First-principles data

regular As-As bond with added F near the interface of Al2O3 on As-terminated In0.5Ga0.5As(001), interface 1 (Al2O3 on the upper As-terminated In0.5Ga0.5As(001) face), 1.2 Å into the In0.5Ga0.5As | TASK (remark: one site in one model; shallow levels aren't counted; the passivant doesn't stay bonded at the defect; includes a wider rearrangement of the stack) | stable charge across the gap of In0.5Ga0.5As -1 e